Calculated properties

## wurtzite-structure ZnO with 16.7% of its cation sites occupied by Mg, zero stress, one Zn$_{40}$Mg$_8$O$_{48}$ special quasirandom structure (SQS)
r²SCAN+rVV10 results
mean Bader charge of Zn: 1.28 e
mean Bader charge of Mg: 1.74 e
mean Bader charge of O: -1.36 e

## hydroxylated ($\bar{1}$11) surface of monoclinic HfO$_2$ with 2.3 terminal and 2.3 bridging OH groups per nm², Si atom (bonded to H and 3 C) of intact adsorbed SiHMe3, adsorbed at a surface density of 0.76 × 10¹⁴ per cm²
HSE06 ΔSCF on r²SCAN+rVV10 geometries results
remark: its lab check passed, but had no case like this
core-level Si 2p3/2 binding energy (from the vacuum level of the adsorbate-free surface, calibrated to one measured line): 105.83 eV

## bare a-InGaZnO$_4$ surface, C atom (bonded to 3 H and C; C-C 1.52 Å) of intact adsorbed SiH3(NiPr2), adsorbed at a surface density of 0.86 × 10¹⁴ per cm²
HSE06 ΔSCF on r²SCAN+rVV10 geometries results
remark: not checked against measurements; one small patch, and a learned potential made the glass; partly dissociated, with a bond stretched by over 18%; at best metastable, as a reacted form is lower; a bond of the surface opens
core-level C 1s binding-energy shift (relative to C bonded to 3 H and C in gaseous SiH3(NiPr2)): 0.91 eV

## cubic SiC (3C, F-43m) doped with 4.5×10²⁰ cm⁻³ N (0.926% of the C sites), periodic dopants in the neutral charge state, lattice vectors of the r2SCAN-relaxed undoped host
DFT (r2SCAN) results
remark: the same calculation in HSE06 missed its lab check
change from spin-orbit coupling in the optical effective mass (undoped host with as many electrons in rigid bands): 0.0 %

## amorphous In-Ga-Zn oxide (In:Ga:Zn = 2:1:3), O atom (bonded to 1 In, 1 Ga and 2 Zn; 2.58 Å from the defect) at interstitial H (charge -1; as H on metal; nearest metals Zn at 1.6 Å, Zn at 1.9 Å, Zn at 2.8 Å, Zn at 3.0 Å and In at 3.1 Å)
DFT (r2SCAN) results
remark: such values missed their lab check; a learned potential made the glass; the structure isn't a minimum in HSE06; usually not the lowest form at this charge
quadrupole coupling C_Q of ¹⁷O: 2.47 MHz
field-gradient asymmetry η: 0.67

## the gas-phase reaction Si(CH3)2(N(CH3)2)2 + SiCl(OSiH3)3 → SiCl(CH3)2(N(CH3)2) + Si(OSiH3)3(N(CH3)2), second reactant: a molecular model of a chloride; surface modeled: silica
ωB97M-V//ωB97X-D3(BJ) results
remark: not checked against measurements
reaction enthalpy at 298 K: -26.8 kJ/mol
Gibbs energy of reaction at 100 °C and 1 bar: -24.8 kJ/mol
Gibbs energy of reaction at 200 °C and 1 bar: -24.8 kJ/mol
Gibbs energy of reaction at 300 °C and 1 bar: -24.9 kJ/mol
Gibbs energy of reaction at 400 °C and 1 bar: -25.0 kJ/mol

## initially bare Si(100), with buckled dimers (p(2×2)), after adsorbing 10.2 Br per nm², removal of one surface atom as SiBr3(g), 1.18 nm² cell
r²SCAN+rVV10 results
remark: not checked against measurements; a rebuilt layer, which a real surface needn't reach; an upper bound
removal energy (at the easiest site found, with any ligands taken from the surface): 2.44 eV

## HCOOH* → HCOO* + H* on Mo(110) already carrying 8.9 × 10¹⁴ Cl adatoms/cm², surface cell area 1.12 nm²
harmonic transition-state theory on rev-vdW-DF2 results
remark: this method missed its lab check on clean surfaces' barriers; the layer rearranges into a higher form than its reference, and a lower one may exist; any barrier to entering the layer is left out
log10 of the reaction probability per collision from the gas (300 °C, if the layer doesn't block it): -5.8

## Ar + Br system (two neutral atoms in free space), Φ = V/V$_C$, with V$_C$ the bare-nucleus Coulomb repulsion, lowest electronic state found
scalar-relativistic r²SCAN results
remark: not checked against measurements
screening function (0.5 Å apart): 0.0669
screening function (0.6 Å apart): 0.0451
screening function (0.7 Å apart): 0.0324
screening function (0.8 Å apart): 0.0243
screening function (0.9 Å apart): 0.0184
screening function (1 Å apart): 0.0137

## (111)-oriented bixbyite Y$_2$O$_3$ with a clean surface, reaction Y* + MoF6(g) → [1 Mo in Y's place, with 3 F adsorbed]* + YF3(g) at a top Y atom (originally bonded to 5 O), 1.94 nm² surface cell
RPBE//r²SCAN+rVV10 results
remark: not checked against measurements
reaction energy of the conversion: -5.28 eV

## gas-phase dissociative ionization e⁻ + SnMe(NMe2)2 → Sn(NMe2)2 + CH3⁺ + 2 e⁻
B2GP-PLYP-D3(BJ)//ωB97X-D3(BJ) results
remark: not checked against measurements
thermochemical threshold energy at 0 K: 10.60 eV

## process PbOCl(g) + e⁻ → PbO(g) + Cl⁺(g) + 2e⁻
B2GP-PLYP-D3(BJ)//ωB97X-D3(BJ) results
remark: not checked against measurements
thermochemical threshold energy at 0 K: 14.50 eV

## Cu(111)/bcc Ta(110) CSL heterointerface containing Mn, substituting on the most compressed Cu site, one solute atom per 0.78 nm², matched at 14:10 surface cells, rotated by 10.2°, Ta strained by 3.1% and -2.7%
DFT (r2SCAN) results
remark: not checked against measurements; an idealized interface, with no sites tried inside the Ta
segregation energy from a substitutional site in bulk Cu (negative if bound): 0.06 eV

## (111)-oriented polar orthorhombic Hf$_{0.5}$Zr$_{0.5}$O$_2$ (space group Pca2_1) between short-circuited (0001)-oriented ruthenium electrodes, 6 cation planes thick, ordered alloy, hcp Ru strained to fit the film, abrupt single-domain model, polarization counted from cubic fluorite, with Y in place of all the outermost cations and 1/2 O removed for each outermost cation at its top interface, polarized toward the top interface, at the interface that the polarization points away from
r²SCAN+rVV10 results
remark: not checked against measurements
areal density of contacts from the film's Hf to the electrode's Ru: 15.5 per nm²
shortest length of contacts from the film's Hf to the electrode's Ru: 3.00 Å
mean length of contacts from the film's Hf to the electrode's Ru: 3.43 Å

## Xe + Re system (two neutral atoms in free space), lowest state found, E(AB) − E(A) − E(B)
scalar-relativistic r²SCAN results
remark: not checked against measurements
interaction energy (0.4 Å apart): 8620.9 eV
interaction energy (0.45 Å apart): 5977.2 eV
interaction energy (0.5 Å apart): 4291.4 eV
interaction energy (0.6 Å apart): 2374.4 eV
interaction energy (0.7 Å apart): 1370.1 eV
interaction energy (0.8 Å apart): 816.0 eV

## H$_3$PO$_4$(aq) + Si(OH)(OSiH$_3$)$_3$(aq) → Si(OH)(OSiH$_3$)$_2$(OP(O)(OH)$_2$)(aq) + SiH$_3$(OH)(aq), un-ionized molecules at 1 M in pure water, without explicit solvation
DLPNO-CCSD(T)/CBS//B3LYP-D4 plus ωB97M-V/SMD solvation results
remark: checked against only a few measurements
Gibbs energy of reaction at 25 °C: 9.9 kJ/mol

## a-In–Ga–Zn–O with cation ratio In:Ga:Zn = 2:2:1, In atom (bonded to 6 O at 2.10 to 2.50 Å), quenched, defect-free, sample ID 8
HSE06 on r²SCAN geometries results
remark: such values missed their lab check, which had only other elements; a learned potential made the glass
quadrupole coupling C_Q of ¹¹⁵In: 194 MHz

## YRh2Ge2 (space group I4/mmm), r2SCAN structure
r²SCAN + Boltzmann transport with a constant mean free path results
remark: this method missed its lab check; a component's sign depends on the scattering that is assumed
ordinary weak-field Hall coefficient at 295 K (negative if electron-like) (field along a): 4.61 ×10⁻¹⁰ m³/C
ordinary weak-field Hall coefficient at 295 K (negative if electron-like) (field along c): -1.70 ×10⁻¹⁰ m³/C
ordinary weak-field Hall coefficient at 295 K (negative if electron-like) (averaged over directions): 2.51 ×10⁻¹⁰ m³/C

## missing O atom near the interface of amorphous HfO$_2$ with amorphous Al$_2$O$_3$, 0.9 Å into the amorphous Al2O3 from interface 1, total charge +2, reaction: H in the O vacancy + H on a nearby anion → the vacancy + H2
r²SCAN + transition-state theory with a kT/h prefactor results
remark: one path at one site in one model; not checked against measurements
log10 of the zero-point-corrected reverse rate per second (at 125 °C): -14.5
log10 of the zero-point-corrected reverse rate per second (at 400 °C): -3.0

## adatom of chlorine on the RhAl(110) surface terminated by a mixed aluminum–rhodium layer, Cl areal density 1.3 nm⁻², minimum-energy site
rev-vdW-DF2 results
remark: this method missed its lab check on pure metals
adsorption energy (Cl taken from gaseous HCl minus ½ H2, negative if exothermic): -1.22 eV

## pristine AlN(10$\bar{1}$0), C atom (in C2H6N; bonded to 3 H and N; C-N 1.44 Å) of the adsorbed product of the step Hf(NMe2)4 → Hf(NMe2)3* + NMe2*, adsorbed at a surface density of 1.08 × 10¹⁴ per cm²
PBEsol ΔSCF on r²SCAN+rVV10 geometries results
remark: not checked against measurements; the product may have lower forms
core-level C 1s binding-energy shift (relative to C bonded to 3 H and N in gaseous Hf(NMe2)4): -0.56 eV

## CH3CHNHCH3 adsorbed on Co/Si-terminated CoSi2(110)
r²SCAN+rVV10//rev-vdW-DF2 results
remark: the same calculation in rev-vdW-DF2 missed its lab check
formation energy (against CH4(g), NH3(g) and H2(g)): 1.51 eV

## He + Os system (two neutral atoms in free space), lowest state found, E(AB) − E(A) − E(B)
scalar-relativistic LDA results
remark: not checked against measurements; lacks spin-orbit coupling, which matters here
interaction energy (1.2 Å apart): 4.964 eV
interaction energy (1.3 Å apart): 2.651 eV
interaction energy (1.4 Å apart): 1.430 eV
interaction energy (1.5 Å apart): 0.862 eV
interaction energy (1.6 Å apart): 0.667 eV
interaction energy (1.8 Å apart): 0.604 eV

## N_O in amorphous In-Ga-Zn-O (In:Ga:Zn = 4:1:1), fourfold-coordinated O site, originally 2.00 Å from Ga, 2.07 Å from Zn, 2.27 and 2.30 Å from two In, Fermi level at the bottom of the conduction band, ½N$_2$ and ½O$_2$ as references
HISS results
remark: a learned potential made the glass; not checked against measurements, and a related check on crystals missed; one site in one model
formation energy (charge +1): 5.42 eV
formation energy (charge -1): 4.26 eV